First-principles data

1. (11$\bar{2}$0) hexagonal NbTiN$_2$ surface [P$\bar{6}$m2, hexagonal], 5.9 Å slab: PBE mean distance to the closest neighbouring atom 2.032 angstrom, distance between the top and bottom atomic planes of the slab 4.294 angstrom, minimum interatomic distance 1.949 angstrom
2. (11$\bar{2}$0) rhombohedral NbTaLi$_2$O$_6$ surface [R$\bar{3}$, rhombohedral], 5.2 Å slab: WC (remark: doubtful: the cells may differ in a second way, such as a distortion that only some of them made, so their differences needn't come from the stated change) VBM depth below vacuum 6.6 eV
3. RhCoAl2 [P4/mmm]: PBE (remark: without LO-TO splitting) highest Γ-point phonon frequency 410 cm-1
4. In3Ga3Se4Te2 [Cm]: revPBE+D3(BJ) effective mass of electrons 0.09 m₀